Calculated properties

compound & space group & system & method & remark & Si-29 contact hyperfine constant [MHz] & anisotropic ²⁹Si hyperfine constant b (A∥ = a + 2b) [MHz] \\
\hline
diamond cubic Si & Fd-3m & interstitial H, charge 0, spin 1/2, about D3d symmetry, nucleus: Si with 4 Si at 2.34 to 2.36 Å, 3.55 Å from the atom with the most spin, mean of 6 alike & PBEsol on HSE06 geometries & this charge is never the stable one; probably depends on the cell's size; rough, as it's sensitive to the k-mesh; the isotropic part lacks core polarization & -7.54 & 0.28 \\